{"compound": "K₄Zn₂PbSn", "space_group": "Amm2, no. 38", "method": "r2SCAN", "theoretical energy band gap [eV]": 0.4}
{"compound": "LaGaSe2", "space_group": "Cmcm", "system": "(110) surface, 8.2 Å film", "method": "r2SCAN+rVV10", "theoretical energy band gap [eV]": 0.0}